Simulation summary

Crystal; Space group; Case; Functional; Remark; ΔEf [eV atom⁻¹]; measured
Al₂ZnNi₅; Cmmm; -; DFT-LDA; doubtful: it includes the strain energy of another functional's geometry; -0.50; -
Ag₂B₂S₃Se; P1; ordered, space group P1, 42% unlike pairs; optB88-vdW; doubtful: it includes the strain energy of another functional's geometry; -0.34; -
SrLi₂O₂; P3̄m1; -; MACE-MPA-0 (machine-learned potential); -; -2.22; -
Sc2AsSb; R-3m; -; hybrid DFT (HSE06); doubtful: it includes the strain energy of another functional's geometry; -1.35; -
vacancy-ordered double perovskite Rb₂SeBr₆; Fm3̄m; -; DFT (PBEsol); -; -1.09; -
Ti2TaRh; Ama2; -; LAK; doubtful: it includes the strain energy of another functional's geometry; -0.36; -
TaNb2CN2; P-3m1; -; AM05; doubtful: it includes the strain energy of another functional's geometry; -1.06; -
MgCdSeTe; R3m; -; DFT (PBEsol); -; -0.74; -
PdFeSc₄; P4/mmm; -; WC; doubtful: it includes the strain energy of another functional's geometry; -0.34; -
SnCdS; P3m1; -; DFT (PBEsol); -; -0.23; -
SnTe₂; P6̄m2; -; r2SCAN+rVV10; -; -0.04; -
C₃Se₈; P1̄; -; r2SCAN+D3(BJ); -; 0.36; -
Hg₃ZnSTe₃; R3m; -; SevenNet-0 (machine-learned potential); -; -0.23; -
MgSn3O4; P4mm; -; MACE-MPA-0+D3(BJ) (machine-learned potential); -; -1.72; -
Hg₃MgSeTe₃; R3m; -; DFT (PBEsol); -; -0.37; -
AuLaO₃; Pm3̄m; -; r2SCAN+rVV10; -; -1.66; -
In₂AlCu₃Ag₆; C2/m; -; hybrid DFT (HSE06); doubtful: it includes the strain energy of another functional's geometry; -0.01; -
HfZr2S3Se3; R3; -; r2SCAN+D3(BJ); -; -1.72; -
Sn₄GaMg₃Sr₂; P4̄m2; -; DFT (r2SCAN); -; -0.42; -
InAu₂; P6₃/mmc; -; SevenNet-l3i5 (machine-learned potential); -; -0.13; -
ZnP₂; R3m; -; optPBE-vdW; -; 0.18; ZnP2 (tetragonal, P41212): formation enthalpy = -101.7 kJ/mol, or -0.3513 eV/atom (298 K)
Ca2Lu2O5; P4/mmm; -; DFT (PBEsol); -; -3.01; -
SnCaO₃; I4/mcm; -; hybrid DFT (HSE06); -; -2.28; -
Hf2ZrNi4Si4; Immm; -; DFT (PBEsol); -; -0.95; -